First-principles data

With DD-PBE0 on HSE06 geometries, we obtain for Ge on Si's site next to interstitial Co in diamond cubic Si (Fd-3m) (charge +1, spin 1, about C2v symmetry, nucleus: Si with 4 Si at 2.36 to 2.39 Å and 1 Co at 2.73 Å, 2.73 Å from the atom with the most spin) a net spin within the atom's Voronoi cell of 0.000 electrons.

Calculations on a nearest-neighbor N_C–P_C pair in 4H-CSi (4H polytype, charge +1, spin 1/2, on the hexagonal site of C and the hexagonal site of C, about C1 symmetry, nucleus: Si with 4 C at 1.87 to 1.89 Å, 2.76 Å from the atom with the most spin) with r2SCAN on HSE06 geometries (remark: sensitive to the k-mesh) yield a net spin within the atom's Voronoi cell of 0.044 electrons.